First-principles data

## Ru2PtAl3 (P4/mmm), at 20 GPa
SCAN results
theoretical band gap: 0.0 eV

## orthorhombic-I ZrO2 (Pbca), +0.8% biaxial strain in the (001) plane
evGW0@PBEsol results
theoretical band gap: 5.4 eV
experiment: unstrained ZrO2 (phase not stated): band gap = 5.8 eV